Computed values

Formula & Symmetry & System & Functional & Result \\
\hline
BiIn3Te2 & P-3m1 & - & r2SCAN+rVV10 & theoretical Eg 0.00 eV \\
Hf5Al3N & P63/mcm & (21-32) surface & r2SCAN meta-GGA & surface formation energy 2.11 J/m^2 \\
KZnAs(0001) & P63/mmc & - & r2SCAN+rVV10 & surface formation energy 0.57 J/m^2 \\
Mg4TeSe3 & Pmn21 & temperature: 300 & Boltzmann equation in r2SCAN+rVV10 & Tr(κL)/3 at 300 K from DFT (r2SCAN) and the Boltzmann transport equation 9.08 W/mK; minimum principal component of κph(300 K) from the BTE at the r²SCAN level 8.31 W/mK; lattice thermal conductivity anisotropy ratio κ_max/κ_min at 300 K (BTE, r2SCAN) 1.24; r2SCAN Boltzmann-equation mean phonon linewidth relative to frequency at 300 K 0.79 %; wave-like tunneling fraction of the lattice thermal conductivity at 300 K from the Boltzmann transport equation with r2SCAN 1.26 % \\